Compound & Space group & System & Theory & Remark & Result \\
\hline
Zr2Ni2Ga & Cmmm, #65 & - & SevenNet-l3i5 (machine-learned potential) & - & energy of formation -0.58 eV/atom \\
Sn4SeS3 & Cm, #8 & - & PET-MAD-S 1.6 (machine-learned potential) & doubtful: it includes the strain energy of another functional's geometry & energy of formation -0.48 eV/atom \\
WTaCu2 & P-6m2 & - & PBEsol & - & density of states within about 0.2 eV of the Fermi level 0.684 states/eV per atom; mean Fermi velocity 4.581 10⁵ m/s; Drude plasma energy (mean over directions) 5.801 eV; Drude plasma energy (in the basal plane) 6.323 eV; Drude plasma energy (along c) 4.580 eV; resistivity times mean free path, ρλ (mean over directions) 7.849 10⁻¹⁶ Ω m² \\
Ba3SrAsSe2I & Pm & - & PBEsol & doubtful: the gap is so narrow that the bands may be inverted & mean electron mass 0.32 m_e \\
Na3BiS4 & I-43m & on the lattice of Na3SbS4 & HSE06 & - & theoretical band gap 1.97 eV \\
Ag2In2Se3S & Pm, #6 & under uniaxial strain of +2% in the [010] direction & PET-OMat-S (machine-learned potential) & without LO-TO splitting & top optical phonon 315 cm-1 \\
AgInSn2 & P4/mmm, #123 & - & HISS & - & density of states within about 0.2 eV of the Fermi level 0.329 states/eV per atom; mean Fermi velocity 10.88 10⁵ m/s; shear modulus (Hill average) 9.31 GPa; Young's modulus (Hill average) 26.30 GPa; elastic constant C11 70.55 GPa; elastic constant C12 41.01 GPa \\
Mg3ZnSTe3 & R3m & on the lattice of Cd3ZnSTe3 & MACE-MPA-0 (machine-learned potential) & - & lowest optical phonon at the zone centre (negative if imaginary) 33.72 cm⁻¹ \\